We ran HISS on an O vacancy near the interface of nitrided SiO2 on 4H-SiC(11-20) (2.0 Å into the amorphous SiO2 from interface 1, at a site bonded to 2 Si, Fermi level at the VBM of 4H-SiC, against O2 molecules) (remark: one site in one model; not checked against measurements) and found that its formation energy (charge +2) is 5.48 eV, its formation energy (charge +1) is 6.35 eV and its formation energy (charge 0) is 5.81 eV. We ran RPBE//rev-vdW-DF2 on NiCl_ad on the NiAl(110) facet terminated by both Al and Ni and already bearing C2H5 at a surface density of 5.3 nm⁻² (A = 0.94 nm²) (remark: the same calculation in rev-vdW-DF2 missed its lab check on clean surfaces; an adsorbed state may be short-lived; the layer has a lower arrangement that the search missed) and found that its formation energy (against Ni(s), HCl(g) and H2(g)) is -0.31 eV and its change in adsorption energy from the clean surface (positive if weaker) is -0.09 eV. When CH2CHCCH2 on O/Mo(110) at an O precoverage of 8.0 atoms/nm² (A = 1.12 nm²) is calculated with optB88-vdW//rev-vdW-DF2 (remark: the same calculation in rev-vdW-DF2 missed its lab check on clean surfaces; the layer rearranges into a higher form than its reference, and a lower one may exist), the formation energy (against CH4(g) and H2(g)) is 3.19 eV and the change in adsorption energy from the clean surface (positive if weaker) is 1.04 eV. We ran rev-vdW-DF2 on Cu(CH3C(O)CHC(CH2)O) adsorbed on Al/Cu-terminated θ-CuAl2(101) (remark: this method missed its lab check; some starts fell apart, so it may be short-lived) and found that its formation energy (against Cu(s), CH4(g), H2O(g) and H2(g)) is 4.11 eV. We ran optB88-vdW//rev-vdW-DF2 on cyclic CCHCHCHCH adsorbed on the Si-terminated (10-11) surface of hexagonal MoSi2 (remark: the same calculation in rev-vdW-DF2 missed its lab check) and found that its formation energy (against CH4(g) and H2(g)) is 5.19 eV. When CH3CHCHC adsorbed on Ir(100) is calculated with r2SCAN+rVV10//rev-vdW-DF2 (remark: the same calculation in rev-vdW-DF2 missed its lab check), the formation energy (against CH4(g) and H2(g)) is 2.73 eV. We ran RPBE//rev-vdW-DF2 on SiH3 adsorbed on Co/Si-terminated CoSi(100) precovered with 1.3 iPr-amd per nm² (1.56 nm² cell, iPr-amd: N,N'-diisopropylacetamidinate) (remark: the same calculation in rev-vdW-DF2 missed its lab check on clean surfaces) and found that its formation energy (against SiH4(g) and H2(g)) is -0.66 eV. We ran r²SCAN on oxygen interstitial (O_i) in a-In-Ga-Zn-O with In:Ga:Zn = 1:2:1 (site hosting a peroxo group at defect charge 0, one O neighboring Zn at 2.03 Å and In at 2.17 Å, its partner three In at 2.18, 2.25 and 2.52 Å, Fermi level at the bottom of the conduction band, with respect to 1/2 O2) (remark: a learned potential made the glass; not checked against measurements, and a related check on crystals missed; one site in one model; a lower form exists) and found that its formation energy (charge -2) is -1.88 eV. When interstitial Zn near the interface in model 2 of a-SiO2 on a-InGaZnO4 (0.7 Å into the amorphous SiO2 from interface 1, bonded to 4 O at charge +2, bonded to 4 O at charge 0, Fermi level at the VBM of amorphous InGaZnO4, against hcp Zn) is calculated with HSE (remark: one site in one model; includes a wider rearrangement of the stack; a hybrid's energy for a metal is a doubtful reference; not checked against measurements), the formation energy (charge +2) is -5.52 eV and the formation energy (charge 0) is -0.14 eV. We ran HSE on near-interface O interstitial in Si4O5N2/Si(001) (1.4 Å into the Si from interface 1, bonded to 2 Si at charge 0, Fermi level at the VBM of Si, against O2 molecules) (remark: one site in one model; the defect moves or rebonds away from this site; not checked against measurements) and found that its formation energy (charge 0) is -4.04 eV. We ran HSE on near-interface H interstitial in HfSiO4/Si(001) (0.2 Å into the amorphous HfSiO4 from interface 2, the lower (001) face of Si against HfSiO4, bonded to 2 Si at charge +1, bonded to 1 Si at charge -1, Fermi level at the VBM of Si, against H2 molecules) (remark: one site in one model; not checked against measurements) and found that its formation energy (charge +1) is 0.16 eV, its formation energy (charge 0) is 0.64 eV and its formation energy (charge -1) is 1.35 eV. We ran rev-vdW-DF2 on Al(dmap) adsorbed on Al-terminated Ni2Al3(10-11) (dmap: 1-dimethylamino-2-propoxide) (remark: this method missed its lab check) and found that its formation energy (against Al(s), CH4(g), H2O(g), NH3(g) and H2(g)) is 2.18 eV. When Ti(cyclo[CCHCHCHCH])* on Si/Ti-terminated Ti5Si3(0001) is calculated with RPBE//rev-vdW-DF2 (remark: the same calculation in rev-vdW-DF2 missed its lab check; the program warned about an electronic state), the formation energy (against Ti(s), CH4(g) and H2(g)) is 5.41 eV. We ran HSE06+D3(BJ) on a W vacancy near the interface of amorphous HfO2 on monolayer WSe2 (3.2 Å into the monolayer WSe2 from interface 2, at a site bonded to 6 Se, Fermi level at the VBM of monolayer WSe2, against bcc W) (remark: one site in one model; the carrier is trapped on other atoms nearby; a hybrid's energy for a metal is a doubtful reference; not checked against measurements) and found that its formation energy (charge -1) is 6.15 eV. We ran HSE on Hf-site In near the a-HfO2/a-InGa3Zn2O8 interface (interface 2, 5.7 Å into amorphous HfO2, O coordination 7, Fermi energy at the top of the a-InGa3Zn2O8 valence band, referenced to tetragonal In and hcp Hf) (remark: one site in one model; not converged with the cell's size; a hybrid's energy for a metal is a doubtful reference; not checked against measurements) and found that its formation energy (charge +1) is 6.61 eV. When SiH2Cl adsorbed at 13.4 Si nm⁻² precoverage on the Ni-terminated δ-Ni2Si(100) surface (axes b<a<c) (A = 1.05 nm²) is calculated with rev-vdW-DF2 (remark: this method missed its lab check on clean surfaces; the surface itself rearranges), the formation energy (against SiH4(g), HCl(g) and H2(g)) is -1.79 eV and the change in adsorption energy from the clean surface (positive if weaker) is 0.91 eV. When CH3CH(CH3)NC(CH2)NC(CH2)CH3 adsorbed on Al/Cu-terminated η2-CuAl(001) (axes b < c < a) is calculated with r2SCAN+rVV10//rev-vdW-DF2 (remark: the same calculation in rev-vdW-DF2 missed its lab check), the formation energy (against CH4(g), NH3(g) and H2(g)) is 6.81 eV. When oxygen interstitial (O_i) in a-In-Ga-Zn-O with In:Ga:Zn = 10:1:1 (site stable as a peroxide at charge 0, O coordinated by In (2.12 Å) and Ga (2.15 Å), its partner O by In (2.17 Å) and In (2.18 Å), with E_F at the CBM and the chemical potential taken from ½O2) is calculated with DD-PBE0 (remark: a learned potential made the glass; not checked against measurements, and a related check on crystals missed; one site in one model; includes a lasting rearrangement of the glass), the formation energy (charge -2) is -1.15 eV. We ran HSE06+D3(BJ) on sulfur on the oxygen site near the a-HfO2/1L-MoS2 interface (0.9 Å into the amorphous HfO2 from interface 2, at a site bonded to 3 Hf, Fermi level at the VBM of monolayer MoS2, against orthorhombic S8 and O2 molecules) (remark: one site in one model; a nearby site is lower; a lower state of another sort isn't counted; includes a wider rearrangement of the stack; not checked against measurements) and found that its formation energy (charge +2) is -0.78 eV. When single N atom on CoAl(110) (Al/Co termination) with 6.6 preadsorbed Al(CH3) per nm² (A = 0.91 nm²) is calculated with RPBE//rev-vdW-DF2 (remark: the same calculation in rev-vdW-DF2 missed its lab check on clean surfaces), the formation energy (against NH3(g) and H2(g)) is 1.54 eV and the change in adsorption energy from the clean surface (positive if weaker) is 0.92 eV. When CH2C(C)CC adsorbed on Al/Ru-terminated RuAl(110) is calculated with optB88-vdW//rev-vdW-DF2 (remark: the same calculation in rev-vdW-DF2 missed its lab check), the formation energy (against CH4(g) and H2(g)) is 6.41 eV. We ran HISS on oxygen interstitial (O_i) in a-In-Ga-Zn-O with In:Ga:Zn = 1:3:2 (at a site where it rests at charge 0 as a peroxide ion, with O bonded to Ga at 1.88 Å, Zn at 2.05 Å, and O bonded to Zn at 2.13 Å, In at 2.21 Å, Fermi level at the conduction band minimum, against ½O2) (remark: a learned potential made the glass; not checked against measurements, and a related check on crystals missed; one site in one model; includes a lasting rearrangement of the glass) and found that its formation energy (charge 0) is 0.93 eV and its formation energy (charge -2) is -2.25 eV. When P on In's site near the interface of Al2O3 on In-terminated InP(001) (3.0 Å into the InP from interface 1, the upper cation-terminated (001) face of InP against Al2O3, at a site bonded to 4 P, Fermi level at the VBM of InP, against black P and tetragonal In) is calculated with r²SCAN (remark: one site in one model; not checked against measurements), the formation energy (charge +1) is 2.08 eV. We ran HISS on O-site N near the a-Al2O3/a-InGa3Zn2O8 interface (5.2 Å into the amorphous Al2O3 from interface 1, at a site bonded to 4 Al, Fermi level at the VBM of amorphous InGa3Zn2O8, against N2 molecules and O2 molecules) (remark: one site in one model; includes a wider rearrangement of the stack; not converged with the cell's size; not checked against measurements) and found that its formation energy (charge +5) is -5.81 eV and its formation energy (charge +4) is -3.18 eV.